Calculated properties

Crystal & Space group & System & Theory & Remark & Result & expt. \\
\hline
LaRhNP & P4/nmm & (100) face, 3.9 Å thin film & HSE06 & - & computed smallest direct gap 0.705 eV & - \\
Ti$_4$TaRu & C2/m & - & r²SCAN-L & - & density of states within about 0.2 eV of the Fermi level 1.153 states/eV per atom & - \\
Ag3PSe4 & Pmn21 & Sb substituting for Ag (site 1 of 2), 1 in 12 & HSE06 & - & computed widest gap near the Fermi level 1.622 eV; computed gap between filled and empty levels 1.622 eV & - \\
Zr$_6$BiSb & Pm$\bar{3}$ & neutral native Bi interstitial (Bi$_{\mathrm{i}}$), 32 atoms/cell & r²SCAN & - & density of states within about 0.4 eV of the Fermi level 0.995 states/eV per atom & - \\
Pt$_8$Sb & I4/mmm & (100) face, 8.4 Å thin film & PBEsol & - & surface energy 2.09 J/m2 & - \\
GaAl$_2$P$_2$Sb & I$\bar{4}$m2 & In replacing Ga (InGa), sublattice concentration 1/5 & PBEsol & - & substitution energy 0.24 eV & - \\
LaCu$_2$GaGe & P4/nmm & Al replacing Ga (AlGa), doped with 25% aluminum & r²SCAN & - & lattice constant a 4.214 Å; lattice constant c 10.21 Å; mean distance from the doped site to its 4 nearest neighbours 2.498 Å; change in volume per atom 0.172 % & - \\
CaPdGe & P21/c & (010) surface, 5.7 Å film & HSE06 & - & work function 3.57 eV & - \\
Cd$_4$SnS$_4$Se & R3m & neutral Cd vacancy (VCd) (site 1 of 4), 30 atoms/cell & TM & - & density of states within about 0.4 eV of the Fermi level 0.154 states/eV per atom & - \\
MgAlB4 & P6/mmm & (11-20) surface, 4.5 Å film & PBEsol & - & computed band gap 0.00 eV & bulk MgAlB4 (phase not stated): band gap 0 eV (a metal, no gap) \\
Zr2Ni2P3 & P-1 & - & BEEF-vdW & - & density of states within about 0.4 eV of the Fermi level 0.457 states/eV per atom & - \\
Ti$_2$Ni$_2$Sn & P4$_2$/mnm & (100) face, 6.7 Å thin film & r²SCAN & - & density of states within about 0.2 eV of the Fermi level 0.803 states/eV per atom & - \\
γ-TiAl & P4/mmm & Mn substituting for Al, 1 in 16 & r²SCAN & - & substitution energy 1.21 eV & - \\
Ni$_2$Se$_3$S & C2/m & 2D sheet, 1 layer thick & HSE06+D3(BJ) & doubtful: it includes the strain energy of another functional's geometry & formation energy -0.20 eV/atom & - \\
Pt$_2$NiSi$_4$ & R$\bar{3}$m & (11$\bar{2}$0) face, 7.5 Å thin film & HSE06 & - & computed band gap 0.00 eV & - \\
Ba$_2$In$_2$Bi$_2$P & C2/m & - & vdW-DF3-opt2 & - & density of states within about 0.2 eV of the Fermi level 0.287 states/eV per atom & - \\
K$_3$Ta$_2$PbO$_9$ & P$\bar{3}$m1 & Y replacing K (YK) (site 1 of 2), sublattice concentration 1/6 & vdW-DF-cx & doubtful: it includes the strain energy of another functional's geometry & substitution energy -6.75 eV & - \\
Y$_5$SbSe$_4$ & C2/m & - & HLE17 & - & density of states within about 0.4 eV of the Fermi level 0.536 states/eV per atom & - \\
Pt5NiP & P4/mmm & Zn substituting for Ni, 1 in 4 & r²SCAN & - & density of states within about 0.4 eV of the Fermi level 0.674 states/eV per atom; spin polarisation near the Fermi level -32.25 %; largest spin moment on one atom 1.252 μB & - \\
BaSiP$_2$O$_8$ & C2/m & Br replacing O (BrO) (4-fold site), sublattice concentration 1/24 & r²SCAN & doubtful: two programs disagree under PBEsol & substitution energy 5.22 eV & - \\
NaBi2NbO6 & P21/c & - & r²SCAN & - & volume 13.8 Å³/atom & - \\
AlB2-type vanadium diboride & P6/mmm & Ta replacing vanadium (Ta$_{\mathrm{V}}$), sublattice concentration 1/8 & r²SCAN+SOC & - & density of states within about 0.4 eV of the Fermi level 0.378 states/eV per atom & - \\
Ta$_4$Nb$_4$Mo & I4/mmm & (100) face, 9.8 Å thin film & HSE06 & doubtful: it includes the strain energy of another functional's geometry & surface energy 2.57 J/m2 & - \\
scheelite-type LuVO4 & I41/a & Sr substituting for Lu, 1 in 4 & r²SCAN & doubtful & net spin moment of the cell 1 μB & - \\